DFT results

Calculations on ZrSn2O6 (space group P-31m) (at 600 K) with r2SCAN yield a heat-carrier mean free path (median) of 30 nm, a v_median of heat-carrying phonons of 3.3 km s⁻¹ and a median relaxation time of heat-carrying phonons of 7.5 ps.